Au₄ZnHgGe₂S₈ (#6) / r2SCAN meta-GGA / m_e*: 0.48 m_0
Pd3Ni3GeSi5 (P4mm), Pt substituting for Ni (site 2 of 3), 1 in 12 / rev-vdW-DF2 / near-Fermi-level density of states (DOS, window half-width ≈ 0.4 eV): 0.310 states/eV per atom
RhClI2, Se substituting for I in a sheet, 1 in 16 / DFT (PBEsol) / substitution energy E_sub: 0.79 eV
In₃Ga₃STe₅ (#8), sheet, 2L / rVV10 / orientationally averaged effective hole mass (harmonic average): 2.659 m_0
thortveitite-type Sc₂Ge₂O₇ (#12), vanadium substitutional on germanium, V doping level: 12.5% / r²SCAN+D3(BJ)-ATM / calculated gap between the highest occupied and lowest unoccupied levels: 0.817 eV
Zn₂SiGeP₃Sb (#1) / optPBE-vdW / E_form: -0.17 eV atom⁻¹
MnAu₄Ag (#123), (101) face, 9.4 Å thin film / r²SCAN+rVV10 (remark: not the ground state) / E_vac − E_F: 4.77 eV
Mg2ZnHgTe4 (Pm) / AM05 / E_form: -0.51 eV atom⁻¹
3R-NbS₂ / r²SCAN+D3(BJ) / near-Fermi-level density of states (DOS, window half-width ≈ 0.4 eV): 0.700 states/eV per atom
ordered Ga₀.₄Al₀.₆ (#166), (101̄1) face, 5.0 Å thin film / DFT (PBEsol) (remark: doubtful) / E_vac − E_F: 4.05 eV
ordered PdGe₀.₅Si₀.₅ (#4) / DFT-LDA / calculated energy band gap: 0.00 eV
MnNi₂Ga₃ (#123), (110) face, 5.8 Å thin film / HSE06 hybrid DFT / calculated energy band gap: 0.00 eV
ordered WS₁.₅Se₀.₅ (#156), phosphorus substitutional on selenium (P_Se), 1 in every 4 substituted / DFT-LDA (remark: doubtful: it includes the strain energy of another functional's geometry) / substitution energy E_sub: 1.15 eV
gamma-Li₃PS₄, neutral phosphorus on the sulfur site (P_S) (site 1 of 3), 32-site supercell / mTASK / total magnetization of the cell: 0.998 μB / largest atomic spin magnetic moment: 0.395 μB
Mg₂Zn₃Al₂ (#12), (010) face, 10.2 Å thin film / DFT (PBEsol) / surface formation energy: 1.00 J/m²
Sc5GaN6 (C2/m) / r2SCAN meta-GGA / unit-cell parameter a: 5.479 angstrom / length of lattice vector b: 9.483 angstrom / c-axis lattice parameter: 5.476 angstrom / theoretical density: 4.688 g/cc / average distance from each atom to its closest neighbor: 2.225 angstrom / angle between the a and c axes of the conventional cell: 109.5 °
PuCo₂Si₂ (#69), nickel substitutional on cobalt (Ni_Co), 1 in every 12 substituted / DFT (PBEsol) / near-Fermi-level density of states (DOS, window half-width ≈ 0.4 eV): 1.706 states/eV per atom / total magnetization of the cell: 0.000 μB / largest atomic spin magnetic moment: 4.635 μB
Ti2SiMoC4 (P3m1), neutral Mo vacancy (site 1 of 2), 48-atom cell, from the pure elements / r2SCAN meta-GGA / ΔE_f: 2.22 eV
Sn3Ge3Si2 (Pm), In substituting for Sn (next to 1 Ge, 1 Si and 2 Sn), 1 in 12 / HSE06 hybrid DFT / calculated gap between the highest occupied and lowest unoccupied levels: 0.000 eV
Cs2HgF5 (P4/mmm), Zn substituting for Hg, 1 in 4 / HISS (remark: doubtful: the cells may differ in a second way, such as a distortion that only some of them made, so their differences needn't come from the stated change) / near-Fermi-level density of states (DOS, window half-width ≈ 0.4 eV): 0.081 states/eV per atom
TiO2(B) (C2/m), Bi substituting for Ti (5-fold site), 1 in 12 / r²SCAN+rVV10 / total magnetization of the cell: 1 μB / largest atomic spin magnetic moment: 0.139 μB
ordered Sr₀.₂₅Ca₀.₇₅Pt₂ (#8), lanthanum substitutional on calcium (La_Ca) (next to 1 Ca, 12 Pt and 3 Sr), 1 in every 9 substituted / HSE06 hybrid DFT / near-Fermi-level density of states (DOS, window half-width ≈ 0.4 eV): 0.486 states/eV per atom
Zn₂AlNO₂ (#36), (100) face, 14.2 Å thin film / DFT (PBEsol) / EA: 3.88 eV
Cu3Sn (I4/mmm), Au substituting for Cu (site 2 of 2), 1 in 24 / HSE03 / near-Fermi-level density of states (DOS, window half-width ≈ 0.4 eV): 0.228 states/eV per atom